amorphous InGaZnO4, In atom (bonded to 4 O and 1 H; to 5 O without the defect; 1.82 Å from the defect) at an O vacancy holding two H (charge 0; as two H on metals; the missing O was bonded to 2 In, 1 Ga and 1 Zn; nearest metals In at 2.1 Å, Zn at 2.2 Å, Ga at 2.3 Å, In at 2.6 Å and Zn at 3.0 Å) / LAK on r²SCAN geometries (remark: such values missed their lab check, which had only other elements; a learned potential made the glass) / ¹¹⁵In nuclear quadrupole coupling constant (C_Q): -169 MHz